{"compound": "BeSeTeZn", "space_group": "No. 46", "method": "HSE06 hybrid DFT", "theoretical band gap [eV]": 2.41}
{"compound": "TaZn7", "space_group": "No. 225", "system": "+3% [111] uniaxial strain, lateral dimensions fixed", "method": "HSEsol", "theoretical band gap [eV]": 0.00}
{"compound": "CdNbPt2", "space_group": "No. 123", "system": "fixed MgNbPt2 cell", "method": "r2SCAN meta-GGA", "theoretical band gap [eV]": 0.00}
{"compound": "FeLaO3", "space_group": "No. 127", "method": "HSE06 hybrid DFT", "remark": "doubtful", "theoretical band gap [eV]": 1.40}
{"compound": "LuNi5", "space_group": "No. 191", "method": "BEEF-vdW", "theoretical band gap [eV]": 0.00}
{"compound": "GaIn2N5Sc2", "space_group": "No. 160", "method": "HSE06 hybrid DFT", "theoretical band gap [eV]": 2.12}
{"compound": "BiLaO3", "space_group": "No. 12", "method": "DD-RSH-CAM", "theoretical band gap [eV]": 3.98}
{"compound": "B3CFeMn3", "space_group": "No. 6", "system": "+2.4% isotropic strain within the (001) plane", "method": "PBEsol+DMFT", "theoretical band gap [eV]": 0.00}